DFT results

## surface reaction cyclo[CH2CH2CH2CH2CH](ads) → cyclo[CH2CH2CH2CHCH](ads) + H(ads) on Ru(0001)
harmonic transition-state theory on RPBE//rev-vdW-DF2 results
log10 of the forward rate constant in s⁻¹ (200 °C): 12.3
log10 of the forward rate constant in s⁻¹ (300 °C): 12.5
log10 of the forward rate constant in s⁻¹ (400 °C): 12.6
log10 of the backward rate constant in s⁻¹ (300 °C, per site at unit coverages): 6.9

## CH3CHCH2(a) → CH2CHCH2(a) + H(a) on the Mo(110) facet
harmonic transition-state theory on optB88-vdW//rev-vdW-DF2 results
remark: the same calculation in rev-vdW-DF2 missed its lab check on barriers
log10 of the forward rate constant in s⁻¹ (200 °C): 10.0
log10 of the forward rate constant in s⁻¹ (300 °C): 10.5
log10 of the forward rate constant in s⁻¹ (400 °C): 10.9
log10 of the backward rate constant in s⁻¹ (300 °C, per site at unit coverages): 4.7
log10 of the reaction probability per collision from the gas (300 °C): 0.0

## CCHCHCHCHO* + O* → CCHCHCHCO* + OH* step on the (211) surface of Rh
harmonic transition-state theory on r²SCAN+rVV10//rev-vdW-DF2 results
remark: the same calculation in rev-vdW-DF2 missed its lab check on barriers; the slab's lower magnetic state isn't used
log10 of the forward rate constant in s⁻¹ (200 °C, per site at unit coverages): -2.8
log10 of the forward rate constant in s⁻¹ (300 °C, per site at unit coverages): 0.0
log10 of the forward rate constant in s⁻¹ (400 °C, per site at unit coverages): 1.9
log10 of the backward rate constant in s⁻¹ (300 °C, per site at unit coverages): -4.2